LaSH [P4/nmm], (100) surface, 16.3 Å film / DFT-r2SCAN / ionization potential: 3.87 eV
Mg3CuO4 [Pm-3m], neutral O vacancy (next to 6 Mg), 32-atom cell, from the pure elements / DFT-r2SCAN / defect formation energy: 7.27 eV
SbVSe4 [P-6m2], Ti substituting for V, 1 in 4 / SevenNet-0 (machine-learned potential) (remark: doubtful: it includes the strain energy of another functional's geometry) / substitution energy: -1.60 eV
MgZn5O6 [P31m], (10-10) surface, 4.9 Å film / DFT-PBEsol / ionization potential: 6.21 eV
L10 GaTi, neutral titanium on the gallium site, supercell size: 32 atoms / DFT-PBEsol / density of states within about 0.4 eV of the Fermi level: 0.826 states/eV per atom
In3NAs2 [P3m1], O substituting for N, 1 in 4 / SevenNet-l3i5 (machine-learned potential) / substitution energy: -3.09 eV
orthorhombic Si4TaTi (110) [F222], film thickness 6.3 Å / DFT-PBE / mean distance to the nearest neighbour: 2.452 Å / distance between the film's outermost nuclei: 5.630 Å / shortest distance between two atoms: 2.381 Å
orthorhombic Ba3P4 (010) [Fdd2], film thickness 9.2 Å / DFT-PBE / surface energy: 0.45 J/m²
trigonal Al3CuNi [P3m1] / DFT (LDA) / theoretical band gap: 0.00 eV
tetragonal HfN2Ti [P4/mmm] / DFT-PBEsol / density of states within about 0.4 eV of the Fermi level: 0.389 states/eV per atom
orthorhombic TaW2 (001) [Fmmm], film thickness 13.5 Å / DFT (LDA) / density of states within about 0.2 eV of the Fermi level: 0.600 states/eV per atom
monoclinic Cu3Se2 [Cm], neutral copper vacancy defect (7-fold site), supercell size: 30 atoms / DFT-r2SCAN (remark: doubtful) / density of states within about 0.4 eV of the Fermi level: 0.614 states/eV per atom